Simulation summary

Y3Pd3Ga8 (space group Immm), (123) surface by DFT-r2SCAN => E_vac − E_F 4.1 eV
ZrAsP(0 0 1) slab (space group Pmma) by DFT-r2SCAN => E_vac − E_F 5.6 eV